{"formula": "Si(001)-(2×1) surface terminated with hydrogen except at the reaction site", "case": "band of the symmetric stretch of H bonded to B and Si (mixed with the antisymmetric stretch of H bonded to B and Si; one mode per cell) at the reacting site after the step B2H6(g) → BH3* + BH3(g) (at the two atoms of one dimer (bare Si and bare Si)), lateral cell size 2.4 nm²", "xc": "rev-vdW-DF2", "remark": "the product may have lower forms", "harmonic vibrational frequency [cm⁻¹]": 1657}
{"formula": "SiO₂(101) (α-cristobalite, 4.9 single silanols/nm²)", "case": "band of the Si-O stretch of OH bonded to Si (mixed with the motion of the slab's own bonds; bend of OH bonded to Si; the higher in wavenumber of 2 such; one mode per cell) at the reacting site before the step O-MoCl4* + H2O → O-MoCl3(OH)* + HCl (earlier: MoCl5 binds at O-H and loses Cl as HCl), lateral cell size 1.6 nm²", "xc": "r²SCAN+rVV10", "remark": "such values missed their lab check in r2SCAN+rVV10", "harmonic vibrational frequency [cm⁻¹]": 966}